DFT results

monoclinic TcNi$_{3}$Ge$_{4}$ (Pm), (101) slab | PET-MAD | H$_{2}$ dissociation TS energy from a machine-learning potential on structures it optimized: -0.57 eV | MLIP molecular adsorption energy of H$_{2}$ (MLIP-relaxed structures): -0.58 eV | MLIP energy of adjacent coadsorbed H$_{2}$ fragments (MLIP-relaxed structures): -0.71 eV
tetragonal Os$_{2}$Al$_{2}$Si (I4/mmm), (001) slab | PET-MAD | H$_{2}$ dissociation TS energy from a machine-learning potential on structures it optimized: 0.53 eV | MLIP energy of adjacent coadsorbed H$_{2}$ fragments (MLIP-relaxed structures): -0.85 eV
orthorhombic Y$_{3}$Cu$_{4}$Si$_{4}$ (Immm), (121) slab | PET-MAD | H$_{2}$ dissociation TS energy from a machine-learning potential on structures it optimized: 0.22 eV | MLIP molecular adsorption energy of H$_{2}$ (MLIP-relaxed structures): -0.14 eV | MLIP energy of adjacent coadsorbed H$_{2}$ fragments (MLIP-relaxed structures): -0.34 eV
hexagonal ScCuSn (P6$_{3}$mc), (10$\bar{1}$2) slab | PET-MAD | H$_{2}$ dissociation TS energy from a machine-learning potential on structures it optimized: -0.24 eV | MLIP molecular adsorption energy of H$_{2}$ (MLIP-relaxed structures): -0.31 eV | MLIP energy of adjacent coadsorbed H$_{2}$ fragments (MLIP-relaxed structures): -1.32 eV
YNiGeSi (Cmcm), (131) surface | PET-MAD | H$_{2}$ dissociation TS energy from a machine-learning potential on structures it optimized: -0.31 eV | MLIP molecular adsorption energy of H$_{2}$ (MLIP-relaxed structures): -0.57 eV | MLIP energy of adjacent coadsorbed H$_{2}$ fragments (MLIP-relaxed structures): -0.64 eV
monoclinic MoNi$_{3}$Ge$_{4}$ (Pm), (101) slab | PET-MAD | H$_{2}$ dissociation TS energy from a machine-learning potential on structures it optimized: -0.19 eV | MLIP molecular adsorption energy of H$_{2}$ (MLIP-relaxed structures): -0.46 eV | MLIP energy of adjacent coadsorbed H$_{2}$ fragments (MLIP-relaxed structures): -0.52 eV
rhombohedral In$_{2}$Hf$_{4}$N$_{3}$ (R$\bar{3}$m), (0001) slab | PET-MAD | H$_{2}$ dissociation TS energy from a machine-learning potential on structures it optimized: 0.91 eV | MLIP energy of adjacent coadsorbed H$_{2}$ fragments (MLIP-relaxed structures): 0.52 eV
Zr2Sn2C (R-3m), (0001) surface | PET-MAD | H$_{2}$ dissociation TS energy from a machine-learning potential on structures it optimized: 0.62 eV | MLIP molecular adsorption energy of H$_{2}$ (MLIP-relaxed structures): -0.23 eV | MLIP energy of adjacent coadsorbed H$_{2}$ fragments (MLIP-relaxed structures): -0.15 eV